First-principles data

| Formula | Space group | observed | Theory | E_form [eV atom⁻¹] |
|---|---|---|---|---|
| zinc-blende AlP | F-43m | formation enthalpy = -166.6 kJ/mol (sphalerite) | r2SCANh | -0.77 |